Calculated properties

With HSE06 + transition-state theory with r2SCAN prefactors, we obtain for an O vacancy in amorphous InGaZnO4 of low density (4.75 g/cm³) (168-atom sample no. 4) (remark: a learned potential made the glass; not checked against measurements; corrected for the glass's own relaxation) a log₁₀(D / cm² s⁻¹) at 100 °C for EF = E_CBM, including trapping at q = 0 of -25.0, a log₁₀(D / cm² s⁻¹) at 200 °C for EF = E_CBM, including trapping at q = 0 of -19.9, a log₁₀(D / cm² s⁻¹) at 300 °C for EF = E_CBM, including trapping at q = 0 of -16.7 and a log₁₀(D / cm² s⁻¹) at 400 °C for EF = E_CBM, including trapping at q = 0 of -14.4.